First-principles data

| Crystal | Case | Theory | Remark | Result |
|---|---|---|---|---|
| gas-phase EI fragmentation pathway BrCN + e⁻ → CBr + N⁺ + 2e⁻ | parent molecule: cyanogen bromide | r2SCAN-D4//ωB97X-D3(BJ) | - | thermodynamic threshold energy at 0 K 22.62 eV |
| the aqueous equilibrium [SnCl2(H2O)2] + Cl⁻ ⇌ [SnCl3]⁻ + 2 H2O | - | LC-ωPBE-D3(BJ)/SMD//B3LYP-D4 with no outer waters | the same calculation in ωB97M-V/SMD missed its lab check; the method's mean absolute error on like measurements is 8.8 log units | binding constant expressed as log10 K at 25 °C 10.2 |
| amorphous SiO2 surface with an OH density of 4.1 nm⁻² | reaction C2H3O2* + NH3 → AcOH + NH2* at a full inhibitor layer of acetic acid (bound by AcOH + OH* → C2H3O2* + H2O; 3.4 per nm²), lateral cell area 1.45 nm², under 10 Pa of gas | transition-state theory on ωB97M-V//r2SCAN+rVV10 | r2SCAN+rVV10 missed its lab check on layers' densities and losses; a higher saddle may lie on the way; one patch of a glass that a learned potential made; the slab has a lower form | Arrhenius activation energy E_a with the adsorbed state as initial state, T = 250 °C 0.79 eV; log10 k_fwd (k_fwd in s⁻¹, adsorbed reactant) at 250 °C 3.4; log10 of the backward rate constant (s⁻¹) at 250 °C 7.0; log10 of the reaction probability at 250 °C -8.5 |
| a single Rh adatom on Rh(111) with Mg in a quarter of its top layer | - | PBEsol | the added element's arrangement is assumed | nearest-neighbour distance to Rh at the saddle point for the most facile hop 2.32 angstrom; adatom z coordinate at the saddle point of the easiest hop, with the clean surface's topmost atom at z = 0 1.57 angstrom; q_Bader at the saddle point of the easiest hop -0.33 e; absolute value of the Hirshfeld-projected spin moment on the adatom, easiest-hop TS 0.00 μ_B |